Calculated properties

## gaseous InH2(NEtMe), name: (ethylmethylamido)dihydridoindium
binary-encounter-Bethe (BEB) theory on G0W0 levels//ωB97X-D3(BJ) results
remark: this method missed its lab check
maximum total electron ionization cross section σ<sub>max</sub>: 17.0 Å²

## gaseous Si(OMe)2(OtBu), name: (tert-butoxo)dimethoxosilicon
binary-encounter-Bethe (BEB) theory on G0W0 levels//ωB97X-D3(BJ) results
remark: this method missed its lab check
maximum total electron ionization cross section σ<sub>max</sub>: 25.9 Å²

## gaseous Rh(CO)3, name: tricarbonylrhodium
binary-encounter-Bethe (BEB) theory on G0W0 levels//ωB97X-D3(BJ) results
remark: not checked against measurements
maximum total electron ionization cross section σ<sub>max</sub>: 15.5 Å²
electron energy at the ionization cross section maximum: 86 eV

## gaseous FeS, name: iron monosulfide
binary-encounter-Bethe (BEB) theory on Hartree-Fock orbitals with an ωB97M-V threshold results
remark: not checked against measurements
maximum total electron ionization cross section σ<sub>max</sub>: 8.32 Å²
electron energy at the ionization cross section maximum: 56 eV

## gaseous NiH(acac), name: (acetylacetonato)hydridonickel
binary-encounter-Bethe (BEB) theory on G0W0 levels//ωB97X-D3(BJ) results
remark: not checked against measurements
maximum total electron ionization cross section σ<sub>max</sub>: 18.7 Å²
electron energy at the ionization cross section maximum: 90 eV

## gaseous PH2(SH), name: (sulfanyl)phosphine
binary-encounter-Bethe (BEB) theory on G0W0 levels//ωB97X-D3(BJ) results
remark: this method missed its lab check
maximum total electron ionization cross section σ<sub>max</sub>: 8.97 Å²

## gaseous InCpMe2, name: (cyclopentadienyl)dimethylindium
binary-encounter-Bethe (BEB) theory on G0W0 levels//ωB97X-D3(BJ) results
remark: this method missed its lab check
maximum total electron ionization cross section σ<sub>max</sub>: 23.9 Å²

## gaseous GeH2I2, name: diiodogermane
binary-encounter-Bethe (BEB) theory on Hartree-Fock orbitals with an ωB97M-V threshold results
remark: this method missed its lab check
maximum total electron ionization cross section σ<sub>max</sub>: 14.5 Å²

## gaseous Al(vinyl)3, name: trivinylaluminium
binary-encounter-Bethe (BEB) theory on Hartree-Fock orbitals with an ωB97M-V threshold results
remark: this method missed its lab check
maximum total electron ionization cross section σ<sub>max</sub>: 18.1 Å²

## gaseous RuBr(CO)3, name: bromotricarbonylruthenium
binary-encounter-Bethe (BEB) theory on G0W0 levels//ωB97X-D3(BJ) results
remark: not checked against measurements
maximum total electron ionization cross section σ<sub>max</sub>: 19.0 Å²
electron energy at the ionization cross section maximum: 79 eV

## gaseous MgBr, name: magnesium monobromide
binary-encounter-Bethe (BEB) theory on G0W0 levels//ωB97X-D3(BJ) results
remark: this method missed its lab check
maximum total electron ionization cross section σ<sub>max</sub>: 8.31 Å²

## gaseous AsMe2(iPr), name: isopropyldimethylarsine
binary-encounter-Bethe (BEB) theory on Hartree-Fock orbitals with an ωB97M-V threshold results
remark: this method missed its lab check
maximum total electron ionization cross section σ<sub>max</sub>: 18.0 Å²